Simulation summary

LiZnF3 in Pm-3m | DFT (LDA) | volume 8.6 Å³ per atom
Ga2PAs in P3m1 | DFT-PBEsol | ΔHf -0.33 eV per atom